HSE06 predicts that atomic nickel adsorbed on suspended monolayer 2H-MoS2 subjected to 2% equibiaxial tension (remark: such sites, shapes and spins missed their lab check) has a height of the Ni atom above the outermost atomic plane (q = 0) of 0.96 angstrom and a Bader charge of the Ni atom in charge state 0 of 0.32 e.